Simulation summary

RPBE ΔSCF on r²SCAN+rVV10 geometries gives a Br atom (in BrSi; bonded to Si) of reacted SiBr4 (split into BrSi (on Mo) and 3 × Br (on Mo)) on bare Mo(110) (coverage 0.89 per nm²) (remark: not checked against measurements; other products may be lower; a charge-transfer final state, so the main line may lie higher) a BE(Br 3d5/2) + Φ(adsorbate-free surface) − BE(Br 3d5/2, Br bonded to Si in SiBr₄ gas) of -2.94 eV.